r2SCAN+rVV10 predicts that polar orthorhombic (Pca21) ZrO2 with Al on 6.25% of the cation sites and compensating vacancies on 1.56% of the O sites (clamped to the polar phase's (001) plane at +1% biaxial strain, in its own lowest orientation, one quasi-random Zr30Al2O63 cell) has a mean net Bader charge of Al of 2.59 e, a mean net Bader charge of Zr of 2.69 e and a mean net Bader charge of O of -1.36 e.